Computed values

Q: What does r²SCAN give for the F_i defect in tungsten mononitride (Pm-3m, no. 221) (most stable site, F takes a site of N and pushes that atom out, F next to 4 W and 1 N, host N displaced off the lattice sites)?
A: The shortest F-W interatomic distance is 2.20 Å, the shortest F-N interatomic distance is 2.86 Å and the F–vacancy distance (vacancy on the nearest ideal N site) is 0.03 Å.

Task: estimate the r²SCAN result for one fluorine atom captured by a single vacancy in tungsten (Im-3m, no. 229) (F next to 5 W).
Answer: shortest F-W interatomic distance 2.21 Å and F–vacancy distance (vacancy on the nearest ideal W site) 1.03 Å